{"formula": "amorphous InGaZnO4", "case": "Ga atom (bonded to 4 O; to 5 O without the defect; 2.41 Å from the defect) at interstitial H (charge -1; as a hydroxyl; nearest metals Zn at 2.4 Å, Ga at 2.4 Å, Zn at 2.5 Å, In at 2.7 Å and In at 2.8 Å)", "xc": "r2SCAN", "remark": "not checked against measurements; a learned potential made the glass; metals trap two of the electrons, and in HSE06 such forms are almost never as stable as charge +1; without the cell's charged background, about 0.2 eV higher per unit of positive charge; with the core hole its sign may differ", "initial-state contribution to the Ga 1s binding energy shift from the average over Ga atoms in the defect-free film [eV]": -0.24, "Ga 1s BE shift (initial state only, same atom, defective minus pristine) [eV]": -0.09}